DFT results

Task: estimate the scalar-relativistic r²SCAN result for an isolated neutral Mg–Ar atom pair (lowest-lying state found, taken as positive with the positive pole at Ar).
Answer: dipole moment function μ(R) at R = 0.4 Å 1.16 D, dipole moment function μ(R) at R = 0.45 Å -0.63 D, dipole moment function μ(R) at R = 0.5 Å -0.20 D, dipole moment function μ(R) at R = 0.6 Å -0.20 D, dipole moment function μ(R) at R = 0.7 Å 2.94 D and dipole moment function μ(R) at R = 0.8 Å 3.38 D

Q: What does scalar-relativistic r²SCAN give for an isolated neutral Ca–Ti atom pair (lowest-lying state found, taken as positive with the positive pole at Ti)?
A: The dipole moment function μ(R) at R = 1.1 Å is 0.45 D, the dipole moment function μ(R) at R = 1.2 Å is 0.20 D, the dipole moment function μ(R) at R = 1.3 Å is -0.17 D, the dipole moment function μ(R) at R = 1.4 Å is -0.58 D, the dipole moment function μ(R) at R = 1.5 Å is -0.99 D and the dipole moment function μ(R) at R = 1.6 Å is -1.33 D.

Q: What does ωB97M-V without VV10//ωB97X-D3(BJ) give for gaseous HfF4(SMe2) (name: (dimethyl sulfide)tetrafluorohafnium)?
A: The total dipole moment is 5.29 D.

Q: What does PBE0-D3(BJ) give for gaseous Pt(nacnac)2 (nacnac: N,N'-dimethyl-2,4-pentanediiminato)?
A: The permanent dipole moment is 0.00 D, the E_HOMO is -4.35 eV, the theoretical E_LUMO − E_HOMO is 3.86 eV, the ZPE is 1030.4 kJ mol⁻¹, the S° at T = 298 K is 618 J/(mol K) and the strongest infrared absorption peak, harmonic wavenumber is 1549 cm-1.

Task: estimate the PBE0-D3(BJ) result for gaseous AlCl2(OSiH3).
Answer: permanent dipole moment 0.92 D, E_HOMO -9.02 eV, theoretical E_LUMO − E_HOMO 7.67 eV, ZPE 86.6 kJ mol⁻¹, S° at T = 298 K 388 J/(mol K) and strongest infrared absorption peak, harmonic wavenumber 1154 cm-1

Task: estimate the ωB97M-V without VV10//ωB97X-D3(BJ) result for gaseous TaF3Cl2 (name: dichlorotrifluorotantalum).
Answer: total dipole moment 0.62 D

Q: What does ωB97X-D3(BJ) give for gaseous MoO(SiF(OSiH3)2)F3?
A: The permanent dipole moment is 1.24 D.

Q: What does scalar-relativistic r²SCAN give for an isolated neutral B–K atom pair (lowest-lying state found, taken as positive with the positive pole at K)?
A: The dipole moment function μ(R) at R = 0.7 Å is 2.90 D, the dipole moment function μ(R) at R = 0.8 Å is 3.42 D, the dipole moment function μ(R) at R = 0.9 Å is 4.13 D, the dipole moment function μ(R) at R = 1 Å is 4.88 D, the dipole moment function μ(R) at R = 1.1 Å is 5.58 D and the dipole moment function μ(R) at R = 1.2 Å is 6.15 D.

Q: What does ωB97M-V without VV10//ωB97X-D3(BJ) give for gaseous GeCl2(NEt2) (name: dichloro(diethylamido)germanium)?
A: The total dipole moment is 3.86 D.

Q: What does ωB97M-V without VV10//ωB97X-D3(BJ) give for gaseous ZrF3(NMe2) (name: (dimethylamido)trifluorozirconium)?
A: The total dipole moment is 2.94 D.

Task: estimate the scalar-relativistic r²SCAN result for an isolated pair of neutral He and Sb atoms (lowest electronic state found, positive if the Sb end is positive).
Answer: dipole moment function μ(R) at R = 1.4 Å -1.25 D, dipole moment function μ(R) at R = 1.5 Å -1.14 D, dipole moment function μ(R) at R = 1.6 Å -1.02 D, dipole moment function μ(R) at R = 1.8 Å -0.79 D, dipole moment function μ(R) at R = 2 Å -1.43 D and dipole moment function μ(R) at R = 2.2 Å -1.04 D

Q: What does PBE0-D3(BJ) give for gaseous AlBr3(CO)?
A: The permanent dipole moment is 2.69 D, the E_HOMO is -8.32 eV, the theoretical E_LUMO − E_HOMO is 5.54 eV, the ZPE is 29.0 kJ mol⁻¹, the S° at T = 298 K is 405 J/(mol K) and the strongest infrared absorption peak, harmonic wavenumber is 482 cm-1.